GGA-PBEsol run on Ru2RhPt in No. 156 finished: density of states within about 0.2 eV of the Fermi energy = 1.229 states/eV per atom
GGA-PBEsol run on α-Sn finished: density of states within about 0.2 eV of the Fermi energy = 0.068 states/eV per atom, Voigt–Reuss–Hill shear modulus = 22.11 GPa, modulus of elasticity (Hill average) = 56.49 GPa, C11 = 62.90 GPa, C12 = 32.01 GPa, C44 = 28.13 GPa; vs experimental value: C11 = 69 GPa (gray tin, 300 K), C12 = 29.3 GPa (gray tin, 300 K), C44 = 36.2 GPa (gray tin); Sn (I41/amd): shear modulus = 19 GPa (single crystal), Young's modulus = 49.9 GPa (cast)
PET-OMat-S (machine-learned potential) run on Ba2ScTaO6 in No. 123, (110)-plane biaxial strain: +0.5% finished: strain energy = 0.623 meV atom⁻¹, average in-plane stress (σ_xx + σ_yy)/2 (tensile > 0) = 1.370 GPa
rVV10 run on graphite (C) in P63/mmc finished: ρ = 2.241 g/cc, average nearest-neighbor distance ⟨d_NN⟩ = 1.426 angstrom, a-axis lattice constant = 2.470 angstrom, shortest C nearest-neighbor distance = 1.426 angstrom; vs experimental value: density = 2.25 g/cm³ (hexagonal, 293 K), a = 2.46, c = 6.73 Å (graphite)
r2SCAN+D3(BJ) run on WSe3 in No. 221 finished: ρ = 5.948 g/cc, average nearest-neighbor distance ⟨d_NN⟩ = 2.449 angstrom, a-axis lattice constant = 4.897 angstrom, shortest W nearest-neighbor distance = 2.449 angstrom
GGA-PBEsol run on YScSi2O7 in No. 5, C2 atomic arrangement with 100% mixed pairs finished: a-axis lattice constant = 6.689 angstrom, lattice parameter b = 8.673 angstrom, length of lattice vector c = 4.696 angstrom, ρ = 3.759 g/cc, average nearest-neighbor distance ⟨d_NN⟩ = 1.731 angstrom
GGA-PBE run on Mg6S4TeSe in No. 143 (remark: doubtful) finished: hole eff. mass (directional harmonic avg.) = 0.720 m_0
SevenNet-l3i5 (machine-learned potential) run on MnFe2Pd4Pt5 in No. 25 finished: Voigt–Reuss–Hill shear modulus = 72.89 GPa, modulus of elasticity (Hill average) = 194.2 GPa, ν (Hill average) = 0.332, polycrystalline longitudinal sound velocity = 4.481 km/s, transverse acoustic velocity v_T in polycrystalline form = 2.245 km/s, Debye temperature (elastic) = 304.0 K
GGA-PBEsol run on ZnSiN2 in No. 156 finished: bulk modulus = 184 GPa
GGA-PBE run on Mg2ZnO3 in No. 187, uniaxial [1-100] strain of +2.4% finished: static ε_r = 10
r²SCAN run on ordered Sn0.25Ge0.75 in No. 186, (0001)-plane biaxial strain: -0.5% finished: strain energy = 0.528 meV atom⁻¹, average in-plane stress (σ_xx + σ_yy)/2 (tensile > 0) = -0.709 GPa
r2SCAN+D3(BJ) run on TaGe2Sb in No. 156 finished: calculated band gap = 0.0 eV
GGA-PBE run on LaPd2Ge2 in No. 139 finished: density of states within about 0.2 eV of the Fermi energy = 0.565 states/eV per atom
r²SCAN run on YLuTa2O8 in No. 5, (001)-plane biaxial strain: +1.2% (remark: doubtful) finished: electron band mass = 1.55 m_0
PBE+D3(BJ) run on Zr3S2Se4 in No. 164 finished: average volume per atom = 23 Å³ per atom
AM05 run on B20 MnSi in No. 198 finished: net magnetization = 0.4 Bohr magnetons per atom; vs experimental value: saturation moment per atom = 0.2 μB (B20, spontaneous moment per Mn; helimagnetic in zero field)